Calculations on an O atom (bonded to H and C) of intact adsorbed acetic acid on clean In0.5Ga0.5As(110) slab (adsorbate coverage of 0.69 per nm²) with PBEsol ΔSCF on r²SCAN+rVV10 geometries (remark: not checked against measurements; the alloy is an ordered stand-in; less sure, as electrons probably drifted into a level that the hole pulls down) yield a core-level O 1s binding-energy shift (relative to O bonded to H and C in gaseous AcOH) of -1.47 eV.
With HSE06 ΔSCF on r²SCAN geometries, we obtain for an O atom (of a hydroxyl; neighbours Zn at 2.02 Å (which has 4 O), In at 2.21 Å (6 O), In at 2.42 Å (5 O); H at 0.986 Å; 0.99 Å from the defect) at interstitial H (charge -1; as a hydroxyl; nearest metals Zn at 2.5 Å, Zn at 2.5 Å, Zn at 2.6 Å, Zn at 2.7 Å and In at 2.9 Å) in amorphous indium-zinc oxide (1:5 In:Zn) (remark: a learned potential made the glass; it may ionize in a larger cell; metals trap two of the electrons, and in HSE06 such forms are almost never as stable as charge +1; includes a lasting rearrangement of the glass; without the cell's charged background, about 0.2 eV higher per unit of positive charge) a core-level O 1s binding-energy shift (relative to its element's mean in the defect-free film) of 1.34 eV.
Calculations on an O atom (neighbours In at 2.02 Å (which has 4 O), In at 2.12 Å (5 O), In at 2.13 Å (6 O); 3.0 Å from the defect) at an O vacancy holding one H (charge +1; as H on metal; the missing O was bonded to 3 In and 1 Ga; nearest metals In at 2.0 Å, In at 2.4 Å, Ga at 2.5 Å, In at 2.6 Å and In at 2.8 Å) in amorphous indium-gallium oxide (3:1 In:Ga) with HSE06 ΔSCF on r²SCAN geometries (remark: not checked against measurements; a learned potential made the glass; includes a lasting rearrangement of the glass; without the cell's charged background, about 0.2 eV higher per unit of positive charge) yield a core-level O 1s binding-energy shift (relative to its element's mean in the defect-free film) of -0.38 eV.
With r²SCAN ΔSCF, we obtain for an O atom (neighbours Ga at 1.80 Å (which has 4 O), Ga at 1.81 Å (4 O), Ga at 2.03 Å (6 O)) in a-InGaZnO (In:Ga:Zn = 1:4:1) (non-defective cell, melt-quench realization 6) (remark: not checked against measurements; a learned potential made the glass) a core-level O 1s binding-energy shift (relative to its element's mean in the defect-free film) of -0.15 eV.
With LAK ΔSCF on r²SCAN geometries, we obtain for an O atom (of a hydroxyl; neighbours In at 2.28 Å (which has 7 O), In at 2.35 Å (6 O), In at 2.58 Å (4 O); H at 0.967 Å; 0.97 Å from the defect) at interstitial H (charge -1; as a hydroxyl; nearest metals In at 2.6 Å, In at 2.7 Å, In at 2.7 Å, In at 2.9 Å and In at 2.9 Å) in In2O3 with an amorphous structure (remark: a learned potential made the glass; metals trap two of the electrons, and in HSE06 such forms are almost never as stable as charge +1; includes a lasting rearrangement of the glass; without the cell's charged background, about 0.2 eV higher per unit of positive charge) a core-level O 1s binding-energy shift (relative to its element's mean in the defect-free film) of 0.93 eV.
Calculations on an O atom (bonded to 2 Al at 1.72 to 1.74 Å with an angle of 119°; 3.1 Å from the defect's centre; 1.6 Å into the amorphous Al2O3 from the interface) at an O dangling bond (backed by two Al) (charge -1; 1.1 Å into the amorphous Al2O3 from the interface) in a stack of a-Al2O3/1L-MoS2 heterostructure with r²SCAN ΔSCF on HSE06+D3(BJ) geometries (remark: atoms' shifts narrowly missed their lab check; one small model of the interface; includes a wider rearrangement of the stack) yield a core-level O 1s binding-energy shift (relative to the mean line inside the amorphous Al2O3 without the defect) of -2.00 eV.
Calculations on an O atom (bonded to 2 Zr at 2.05 to 2.15 Å and 1 Hf at 2.21 Å; 1.5 Å from the defect's centre; 3.2 Å into the amorphous Hf0.5Zr0.5O2 from the interface) at an O vacancy (charge +2; 2.7 Å into the amorphous Hf0.5Zr0.5O2 from the interface) in a stack of amorphous Hf0.5Zr0.5O2 on an amorphous SiO2 substrate with PBEsol ΔSCF on HSE06 geometries (remark: atoms' shifts narrowly missed their lab check; one small model of the interface; includes a wider rearrangement of the stack; atoms move off their sites) yield a core-level O 1s binding-energy shift (relative to the mean line inside the amorphous Hf0.5Zr0.5O2 without the defect) of 0.39 eV, an initial-state part of the O 1s shift (relative to the mean line inside the amorphous Hf0.5Zr0.5O2 without the defect) of 0.45 eV and a final-state (screening) part of the O 1s shift (relative to the mean line inside the amorphous Hf0.5Zr0.5O2 without the defect) of -0.06 eV.
Calculations on an O atom (bonded to C and Hf) of intact adsorbed Hf(OEt)4 on bare Mo(110) (coverage 0.65 per nm²) with r²SCAN ΔSCF on r²SCAN+rVV10 geometries (remark: not checked against measurements) yield a core-level O 1s binding-energy shift (relative to O bonded to C and Hf in gaseous Hf(OEt)4, a mean over 4 such atoms, after adding the adsorbate-free surface's work function) of -0.61 eV, an initial-state part of the O 1s shift (relative to O bonded to C and Hf in gaseous Hf(OEt)4, a mean over 4 such atoms, after adding the adsorbate-free surface's work function) of 1.27 eV and a final-state (screening) part of the O 1s shift (relative to O bonded to C and Hf in gaseous Hf(OEt)4, a mean over 4 such atoms, after adding the adsorbate-free surface's work function) of -1.88 eV.
With RPBE ΔSCF on r²SCAN+rVV10 geometries, we obtain for an O atom (bonded to 2 Ta of the surface) of adsorbed atomic O on clean (100) facet of the cubic polymorph of TaN (distorted structure) (adsorbate coverage of 0.65 per nm²) (remark: not checked against measurements; the thin slab distorts; the surface is metastable, as it has a lower form; a lower magnetic state wasn't used; the slab is probably too thin, so it may be 0.4 eV off; a bond of the surface opens) a core-level O 1s binding-energy shift (relative to O bonded to 2 H in gaseous H2O, after adding the adsorbate-free surface's work function) of -6.30 eV.
Calculations on an O atom (of a hydroxyl; neighbours Ga at 1.92 Å (which has 3 O), Ga at 1.96 Å (5 O); H at 0.978 Å; 0.98 Å from the defect) at interstitial H (charge -1; as a hydroxyl; nearest metals Ga at 2.5 Å, Ga at 2.5 Å, Ga at 2.8 Å, Ga at 2.9 Å and Ga at 3.1 Å) in Ga2O3 with an amorphous structure with HSE06 ΔSCF on r²SCAN geometries (remark: a learned potential made the glass; metals trap two of the electrons; without the cell's charged background, about 0.2 eV higher per unit of positive charge) yield a core-level O 1s binding-energy shift (relative to its element's mean in the defect-free film) of 0.30 eV.
Calculations on an O atom (bonded to S, and to Si and Ti of the surface) of intact adsorbed SO2 on bare, unpassivated (001) surface of the C54 polymorph of TiSi2 (adsorbate coverage of 0.64 per nm²) with PBEsol ΔSCF on r²SCAN+rVV10 geometries (remark: not checked against measurements; the thin slab distorts; the surface is metastable, as it has a lower form; at best metastable, as a reacted form is lower) yield a core-level O 1s binding-energy shift (relative to O bonded to S in gaseous SO2, after adding the adsorbate-free surface's work function) of -4.01 eV.
With LAK ΔSCF on r²SCAN geometries, we obtain for an O atom (of a hydroxyl; neighbours In at 2.16 Å (which has 5 O), In at 2.21 Å (6 O); H at 0.971 Å; 0.97 Å from the defect) at interstitial H (charge -1; as a hydroxyl; nearest metals In at 2.8 Å, In at 2.9 Å, Ga at 2.9 Å, In at 3.0 Å and In at 3.1 Å) in amorphous indium-gallium oxide (2:1 In:Ga) (remark: a learned potential made the glass; metals trap two of the electrons, and in HSE06 such forms are almost never as stable as charge +1; includes a lasting rearrangement of the glass; without the cell's charged background, about 0.2 eV higher per unit of positive charge) a core-level O 1s binding-energy shift (relative to its element's mean in the defect-free film) of 1.49 eV.
With r²SCAN ΔSCF on r²SCAN+rVV10 geometries, we obtain for an O atom (in C4H10AlO; bonded to C and Al, and to Hf of the surface) of reacted AlMe2(OiPr) (split into C4H10AlO (on Hf and O) and CH3 (on Hf)) on bare (001) surface of monoclinic HfO2 (adsorbate coverage of 0.95 per nm²) (remark: not checked against measurements; the surface is metastable, as it has a lower form; other products may be lower) a core-level O 1s binding-energy shift (relative to O bonded to C and Al in gaseous AlMe2(OiPr)) of 0.61 eV, an initial-state part of the O 1s shift (relative to O bonded to C and Al in gaseous AlMe2(OiPr)) of 2.05 eV and a final-state (screening) part of the O 1s shift (relative to O bonded to C and Al in gaseous AlMe2(OiPr)) of -1.44 eV.
Calculations on an O atom (neighbours Ga at 1.85 Å (which has 4 O), In at 2.11 Å (6 O), In at 2.19 Å (4 O); 2.78 Å from the defect) at interstitial H (charge -1; as H on metal; nearest metals In at 1.8 Å, In at 1.9 Å, In at 3.1 Å, In at 3.3 Å and Ga at 3.4 Å) in a-InGaZnO (In:Ga:Zn = 3:1:1) with HSE06 ΔSCF on r²SCAN geometries (remark: not checked against measurements; a learned potential made the glass; usually not the lowest form at this charge; without the cell's charged background, about 0.2 eV higher per unit of positive charge) yield a core-level O 1s binding-energy shift (relative to its element's mean in the defect-free film) of -0.25 eV.
With LAK ΔSCF on r²SCAN geometries, we obtain for an O atom (neighbours Ga at 1.83 Å (which has 4 O), Zn at 1.94 Å (4 O), In at 2.11 Å (5 O); 3.02 Å from the defect) at an O vacancy (charge +2; the missing O was bonded to 1 In, 2 Ga and 1 Zn; nearest metals Ga at 2.1 Å, Ga at 2.3 Å, In at 2.7 Å, Ga at 3.0 Å and Zn at 3.0 Å) in a-InGaZnO (In:Ga:Zn = 2:1:1) (remark: not checked against measurements; a learned potential made the glass; includes a lasting rearrangement of the glass; without the cell's charged background, about 0.2 eV higher per unit of positive charge) a core-level O 1s binding-energy shift (relative to its element's mean in the defect-free film) of 0.34 eV.
Calculations on an O atom (neighbours Ga at 1.83 Å (which has 4 O), Ga at 1.89 Å (5 O), In at 2.14 Å (5 O)) in amorphous indium-gallium oxide (1:5 In:Ga) (non-defective cell, melt-quench realization 4) with LAK ΔSCF on r²SCAN geometries (remark: not checked against measurements; a learned potential made the glass) yield a core-level O 1s binding-energy shift (relative to its element's mean in the defect-free film) of -0.09 eV.
Calculations on an O atom (neighbours Zn at 1.89 Å (which has 3 O), Zn at 1.91 Å (4 O), Zn at 1.92 Å (4 O); 2.89 Å from the defect) at an O vacancy holding one H (charge -1; as H on metal; the missing O was bonded to 1 In and 3 Zn; nearest metals Zn at 1.5 Å, Zn at 1.9 Å, In at 2.2 Å, Zn at 2.7 Å and Zn at 2.9 Å) in amorphous indium-zinc oxide (1:3 In:Zn) with HSE06 ΔSCF on r²SCAN geometries (remark: not checked against measurements; a learned potential made the glass; it may ionize in a larger cell; metals trap two of the electrons, and in HSE06 such forms are almost never as stable as charge +1; without the cell's charged background, about 0.2 eV higher per unit of positive charge) yield a core-level O 1s binding-energy shift (relative to its element's mean in the defect-free film) of -0.16 eV.
Calculations on an O atom (bonded to 1 Si at 1.59 Å and 1 Hf at 2.08 Å with an angle of 143°; 3.4 Å from the defect's centre; 1.0 Å into the amorphous HfO2 from the interface) at a Si dangling bond (backed by two Si and one O) with P in place of the Si (charge -2; 0.4 Å into the Si from the interface) in a stack of HfO2-covered Si(001) with r²SCAN ΔSCF on HSE06 geometries (remark: atoms' shifts narrowly missed their lab check; one small model of the interface; includes a wider rearrangement of the stack) yield a core-level O 1s binding-energy shift (relative to the mean line inside the amorphous HfO2 without the defect) of -0.88 eV.
With LAK ΔSCF on r²SCAN geometries, we obtain for an O atom (of a hydroxyl; neighbours Zn at 2.03 Å (which has 4 O), In at 2.28 Å (5 O), In at 2.28 Å (5 O); H at 0.986 Å; 0.99 Å from the defect) at an O vacancy holding two H (charge 0; as one H on metal and a hydroxyl; the missing O was bonded to 2 In and 1 Ga; nearest metals Ga at 1.9 Å, In at 2.3 Å, In at 2.5 Å, Zn at 3.2 Å and Zn at 3.8 Å) in a-InGaZnO (In:Ga:Zn = 5:1:6) (remark: a learned potential made the glass; it may ionize in a larger cell) a core-level O 1s binding-energy shift (relative to its element's mean in the defect-free film) of 1.26 eV.
Calculations on an O atom (neighbours Ga at 1.86 Å (which has 4 O), Zn at 2.07 Å (5 O), Zn at 2.09 Å (4 O), In at 2.25 Å (5 O)) in a-InGaZnO (In:Ga:Zn = 1:1:4) (non-defective cell, melt-quench realization 5) with HSE06 ΔSCF on r²SCAN geometries (remark: not checked against measurements; a learned potential made the glass) yield a core-level O 1s binding-energy shift (relative to its element's mean in the defect-free film) of -0.06 eV.
With PBEsol ΔSCF on r²SCAN+rVV10 geometries, we obtain for a surface O atom (bonded to H and 2 La, and to Zr of the adsorbate; donating an H bond to O; 0.1 Å above the adsorbate-free surface's top heavy atom) beside the adsorbed product of the step O-H* + Zr(NEtMe)4 → O-Zr(NEtMe)3* + HNEtMe on hydroxylated hexagonal La2O3(0001) surface at a coverage of 10.0 OH nm⁻² (adsorbate coverage of 0.83 per nm²) (remark: its lab check passed, but had no case like this; one of several forms of this termination; the surface is metastable, as it has a lower form; the substrate's O line converged slowly; the product may have lower forms; a little less sure, as it converged slowly) a core-level O 1s binding-energy shift (relative to the substrate's own line) of 2.28 eV.
Calculations on an O atom (bonded to 1 Si at 1.57 Å and 1 Hf at 1.99 Å with an angle of 127°; 2.5 Å from the defect's centre; 0.3 Å into the amorphous HfO2 from the SiO2/HfO2 interface nearest the channel's upper face) at an O vacancy (charge 0; 2.7 Å into the amorphous HfO2 from the SiO2/HfO2 interface nearest the channel's upper face) in a stack of (001) silicon with HfO2 over an interlayer of SiO2 with r²SCAN ΔSCF on HSE06 geometries (remark: atoms' shifts narrowly missed their lab check; one small model of the interface; includes this model's interface dipole) yield a core-level O 1s binding-energy shift (relative to the mean line inside the amorphous SiO2 on the channel's upper face without the defect) of -1.57 eV.
With PBEsol ΔSCF on HSE06 geometries, we obtain for an O atom (bonded to 2 Si at 1.64 to 1.66 Å with an angle of 137°; 1.7 Å from the defect's centre; 1.9 Å into the amorphous SiO2 from the interface) at a Si dangling bond (backed by two O and one Si) (charge 0; spin moment 1 μB; 1.4 Å into the amorphous SiO2 from the interface) in a stack of SiO2 on Si(111) (remark: atoms' shifts narrowly missed their lab check; one small model of the interface; the mean of any spin-split line) a core-level O 1s binding-energy shift (relative to the mean line inside the amorphous SiO2 without the defect) of -0.84 eV.
With r²SCAN ΔSCF on HSE06 geometries, we obtain for an O atom (bonded to 3 Si at 1.79 to 1.84 Å; 0.3 Å from the defect's centre; 1.0 Å into the 4H-SiC from the interface) at a C vacancy (charge +2; 0.8 Å into the 4H-SiC from the interface) in a stack of SiO2/4H-SiC(11-20) (remark: atoms' shifts narrowly missed their lab check; one small model of the interface; atoms move off their sites; includes this model's interface dipole) a core-level O 1s binding-energy shift (relative to the mean line inside the amorphous SiO2 without the defect) of 1.88 eV.